Compound	Case	Method	Remark	Activation barrier from the adsorbed state [eV]	Transition state energy with respect to the isolated reactants [eV]	Reverse activation energy from the adsorbed products [eV]	Overall reaction barrier, maximum energy rise from any state to a subsequent state, including product desorption [eV]
silanol-terminated SiO₂(101) in the α-cristobalite structure, αOH = 4.9 OH/nm² (single silanols only)	reaction O-H* + SbBr3 → O-SbBr2* + HBr (first ligand exchange), lateral cell area of 1.63 nm²	ωB97M-V//r²SCAN+rVV10 with a CCSD(T) cluster correction	r2SCAN+rVV10 missed its lab check on barriers; a higher saddle may lie on the way	0.90	0.18	0.41	0.97